Simulation summary

Calculations on a neutral Mg vacancy defect in hexagonal Mg₂Pd₆B in P6₃mc with r²SCAN yield a change in total supercell magnetisation on introducing a vacancy of 0.00 μ_B.